First-principles data

crystal & space group & case & method & remark & surface energy [J/m2] \\
\hline
HgMg$_2$S$_3$ & Fdd2 & (010) facet, 18.2-Å-thick slab & optB88-vdW & doubtful: it includes the strain energy of another functional's geometry & 0.57 \\
BMg$_2$ & P-3m1 & (11-20) facet, 7.8-Å-thick slab & r²SCAN & - & 1.23 \\